Computed values

According to HSE06 defect energies in mass action, hexagonal 4H-SiC with Al at a doping level of 10^18.1 cm⁻³ (growth conditions: 1600 °C, anion share 1) has a log₁₀(p/cm⁻³) of 17.12, a log₁₀ of the concentration of compensating charges in cm⁻³ of 12.1 and a supersaturation Δμ of -0.968 eV.